indium selenide In2Se [No. 63]; r²SCAN+rVV10; states at the Fermi level 0.21 per eV per atom
zirconium palladium nitride Zr3Pd2N [No. 65]; DFT-r2SCAN; states at the Fermi level 0.64 per eV per atom